1. amorphous InGaZnO4 of low density (4.75 g/cm³), Ga atom (bonded to 4 O; 3.30 Å from the defect) at an O vacancy holding one H (charge +1; as H on metal; the missing O was bonded to 2 Ga and 1 Zn; nearest metals Zn at 2.0 Å, Ga at 2.5 Å, Ga at 3.3 Å, In at 3.6 Å and In at 3.7 Å): r²SCAN (remark: not checked against measurements; a learned potential made the glass; includes a lasting rearrangement of the glass; without the cell's charged background, about 0.2 eV higher per unit of positive charge; with the core hole its sign may differ) initial-state Ga 1s core-level shift (CLS) from the mean Ga binding energy in the defect-free film 0.41 eV, initial-state Ga 1s core-level shift (CLS) from the same atom's binding energy in the pristine structure -0.05 eV